{"formula": "lanthanum silver oxide LaAgO₂", "sg": "R3̄m", "xc": "DFT (r2SCAN)", "ΔEf [eV atom⁻¹]": -2.38}
{"formula": "strontium bismuth oxide SrBi₂O₄", "sg": "P2₁/m", "xc": "r2SCAN+rVV10", "ΔEf [eV atom⁻¹]": -1.83}
{"formula": "In-Ga-Bi compound In₃GaBi₄", "sg": "P4̄3m", "xc": "r2SCAN+rVV10", "ΔEf [eV atom⁻¹]": 0.06}
{"formula": "La₄V₃O₁₂(PO₄)", "sg": "P1", "xc": "DFT (r2SCAN)", "ΔEf [eV atom⁻¹]": -3.29}
{"formula": "germanium monosulfide (GeS)", "sg": "Ama2", "xc": "r2SCAN+rVV10", "ΔEf [eV atom⁻¹]": -0.26, "measured": "GeS (orthorhombic, Pnma): formation enthalpy -69 kJ/mol"}
{"formula": "LiBe₂BO₄", "sg": "I4̄2m", "xc": "DFT (r2SCAN)", "ΔEf [eV atom⁻¹]": -2.73}
{"formula": "aluminum silicide Al₃Si₂", "sg": "P4₁32", "xc": "DFT (r2SCAN)", "ΔEf [eV atom⁻¹]": 0.26}
{"formula": "Rh5IrSe8", "sg": "P2", "xc": "DFT (r2SCAN)", "ΔEf [eV atom⁻¹]": -0.46}
{"formula": "N-phase sodium niobate", "xc": "DFT (r2SCAN)", "ΔEf [eV atom⁻¹]": -2.74, "measured": "NaNbO3 (Pbcm): formation enthalpy -1315.9 kJ/mol (298 K)"}
{"formula": "chromium tin arsenide CrSnAs₂", "sg": "I2₁2₁2₁", "xc": "HSE06+D3", "ΔEf [eV atom⁻¹]": -0.10}
{"formula": "CsCu₃Co₄Ge₂O₁₂", "sg": "C2/m", "xc": "r2SCAN+U", "ΔEf [eV atom⁻¹]": -1.40}
{"formula": "Hf₃C₂Sb₂", "sg": "R3̄m", "xc": "DFT (r2SCAN)", "ΔEf [eV atom⁻¹]": -0.82}
{"formula": "YCoWO6", "sg": "Pna21", "xc": "DFT (r2SCAN)", "ΔEf [eV atom⁻¹]": -2.52}
{"formula": "ScZr2V3N3", "sg": "P4/nmm", "xc": "DFT (r2SCAN)", "ΔEf [eV atom⁻¹]": -1.39}
{"formula": "Ba₃Ge₄Se", "sg": "P6₃mc", "xc": "DFT (r2SCAN)", "ΔEf [eV atom⁻¹]": -0.93}
{"formula": "NaMg7Zn15GaN16", "sg": "P3m1", "xc": "r2SCANh", "ΔEf [eV atom⁻¹]": -0.32}
{"formula": "GaZr4Sn3Te2Se2", "sg": "P-42m", "xc": "DFT (r2SCAN)", "ΔEf [eV atom⁻¹]": -0.90}
{"formula": "lithium scandium hafnium nitride Li₂ScHfN₃", "sg": "R3m", "xc": "DFT (r2SCAN)", "ΔEf [eV atom⁻¹]": -1.58}
{"formula": "iridium tin antimonide IrSn₂Sb", "sg": "Cmce", "xc": "DFT (r2SCAN)", "ΔEf [eV atom⁻¹]": -0.07}
{"formula": "tantalum tungsten boride TaW₂B₃", "sg": "Cmcm", "xc": "DFT (r2SCAN)", "ΔEf [eV atom⁻¹]": -0.53}
{"formula": "BaLa₂ZnTeSe₄", "sg": "I4/mcm", "xc": "r2SCAN+rVV10", "ΔEf [eV atom⁻¹]": -1.92}
{"formula": "Cu₃AsSeS₃", "sg": "Cm", "xc": "DFT (r2SCAN)", "ΔEf [eV atom⁻¹]": -0.26}
{"formula": "Y-Sn compound Y₁₆Sn₁₅", "sg": "Pmm2", "case": "without spin polarization", "xc": "DFT (r2SCAN)", "ΔEf [eV atom⁻¹]": -0.80}
{"formula": "V-Rh-Ga compound VRhGa₂", "sg": "Pmmn", "xc": "DFT (r2SCAN)", "ΔEf [eV atom⁻¹]": -0.46}